Calculated properties

formula	symmetry	theory	volume by a learned potential, on a structure that it relaxed and DFT didn't [Å³ per atom]	formation energy by a learned potential, on a structure that it relaxed and DFT didn't [eV per atom]	energy above rivals by a learned potential, on a structure that it relaxed and DFT didn't [meV per atom]
monoclinic IrGd4Te3	P2_1/m	a learned potential, on a structure that the potential relaxed and DFT didn't	27.58	-1.395	16
tetragonal Cu2KSiTe4	I-42m	a learned potential, on a structure that the potential relaxed and DFT didn't	27.92	-0.275	97
monoclinic Ti8CaO6	P2/m	a learned potential, on a structure that the potential relaxed and DFT didn't	12.79	-2.283	66
tetragonal V2CaP2N	P4/mmm	a learned potential, on a structure that the potential relaxed and DFT didn't	13.76	-1.000	88
Ti2CdN	P4/nmm	a learned potential, on a structure that the potential relaxed and DFT didn't	14.04	-0.961	67
rhombohedral Ni7TaP24	R-3	a learned potential, on a structure that the potential relaxed and DFT didn't	15.32	-0.277	82
tetragonal NbCu2TlO5	P4mm	a learned potential, on a structure that the potential relaxed and DFT didn't	14.70	-1.427	176
orthorhombic Ta2ScN2	Immm	a learned potential, on a structure that the potential relaxed and DFT didn't	12.74	-1.220	233
orthorhombic Cu2Si5O11	P222_1	a learned potential, on a structure that the potential relaxed and DFT didn't	15.41	-2.718	31
tetragonal BiVTa2	P4/nmm	a learned potential, on a structure that the potential relaxed and DFT didn't	20.04	0.090	129
rhombohedral La2HS	R-3m	a learned potential, on a structure that the potential relaxed and DFT didn't	21.97	-1.340	137
rhombohedral GaLuO3	R-3	a learned potential, on a structure that the potential relaxed and DFT didn't	11.42	-3.049	130
monoclinic Ta40ScSb8Se8	C2	a learned potential, on a structure that the potential relaxed and DFT didn't	20.18	-0.299	91
monoclinic Zr10Cu4Lu5N20	Cm	a learned potential, on a structure that the potential relaxed and DFT didn't	12.69	-1.442	115
trigonal SnPbTa6Zr3C7	P3m1	a learned potential, on a structure that the potential relaxed and DFT didn't	13.88	-0.743	50
rhombohedral Bi2TlTe2Se2	R-3m	a learned potential, on a structure that the potential relaxed and DFT didn't	29.95	-0.233	57
trigonal AuSe2	P-3m1	a learned potential, on a structure that the potential relaxed and DFT didn't	20.14	0.075	86
rhombohedral Cu2Te3I2	R-3m	a learned potential, on a structure that the potential relaxed and DFT didn't	30.30	-0.112	85
PbBi	Cmcm	a learned potential, on a structure that the potential relaxed and DFT didn't	32.40	0.048	48
monoclinic InZn2MgNaS5	P2_1/m	a learned potential, on a structure that the potential relaxed and DFT didn't	19.69	-1.160	37
orthorhombic Si2S3F2	Pnma	a learned potential, on a structure that the potential relaxed and DFT didn't	21.16	-1.643	88